GGA-PBEsol run on MgHgS2 (P-4m2) finished: elastic Debye temperature = 212.5 K
PET-OMAD-S (machine-learned potential) run on Sn2Si (I41/amd, No. 141) finished: elastic Debye temperature = 229.7 K
GGA-PBEsol run on aluminium monoiodide (AlI) (P63/mmc, No. 194) finished: elastic Debye temperature = 144.4 K
r²SCAN run on NbWMo2 (Fm-3m, No. 225) finished: elastic Debye temperature = 409.8 K
GGA-PBEsol run on hcp hafnium, at 4.5 GPa finished: elastic Debye temperature = 243.7 K [expt.: Hf (hcp, P63/mmc) at ambient pressure: Debye temperature = 256 K]
GGA-PBEsol run on Ru3Rh (P-6m2, No. 187) finished: elastic Debye temperature = 535.9 K
GGA-PBEsol run on hcp Ru (P63/mmc) finished: elastic Debye temperature = 582.5 K [expt.: Debye temperature = 600 K (0 K)]
GGA-PBEsol run on ScInN2 (P-4m2) finished: elastic Debye temperature = 394.5 K
r²SCAN run on NiRuAl2 (P4/mmm, No. 123) finished: elastic Debye temperature = 572.1 K
GGA-PBEsol run on CoCuAl2 (Fm-3m, No. 225) finished: elastic Debye temperature = 493.2 K
r²SCAN run on Nb2AsP (P-6m2) finished: elastic Debye temperature = 509.5 K
r²SCAN run on SrMgSi (P-6m2, No. 187) finished: elastic Debye temperature = 330.8 K
GGA-PBEsol run on InAl2N3 (I-4m2, No. 119) finished: elastic Debye temperature = 615.6 K
GGA-PBEsol run on silica (SiO2) (Cc, No. 9) finished: elastic Debye temperature = 408.5 K [expt.: SiO2 (amorphous): Debye temperature = 498.5 K (298 K, from elastic constants, ultrasonic pulse)]
GGA-PBEsol run on CuAu-ordered GaAlN2 (P-4m2) finished: elastic Debye temperature = 722.6 K
GGA-PBEsol run on CdBeSSe (R3m, No. 160) finished: elastic Debye temperature = 293.9 K